{"compound": "amorphous InGaZnO4 of low density (5.24 g/cm³)", "system": "Ga atom (bonded to 4 O at 1.80 to 1.88 Å), defect-free, quenched sample 8", "method": "HSE06 on r2SCAN geometries", "remark": "such values missed their lab check; a learned potential made the glass; the sign means little, as η is near 1", "⁷¹Ga quadrupolar coupling constant C_Q [MHz]": 17.3}